Calculated properties

Within r2SCAN+SOC, an Al_Ga center (4-fold site) in ScIr2Ga7 (space group #69) (1 of 21 replaced) is found to have a density of states within about 0.4 eV of the Fermi level of 0.391 states/eV per atom.
Within DFT-HSE06, the (110) surface plane of LiNi2Si (space group #225) (d_slab = 7.7 Å) is found to have a density of states within about 0.2 eV of the Fermi level of 0.309 states/eV per atom.
A Pd_Ge center in rutile germanium(IV) oxide (space group #136) (1 of 16 replaced) was studied in SCAN+rVV10 (remark: doubtful: it includes the strain energy of another functional's geometry), where its substitution energy equals 4.02 eV.
Within DFT-HSE06, the (11-20) surface plane of Al5P2As2Sb (space group #160) (d_slab = 4.0 Å) is found to have a mean distance to the nearest neighbour of 2.356 Å, a distance between the film's outermost nuclei of 3.048 Å and a shortest distance between two atoms of 2.288 Å.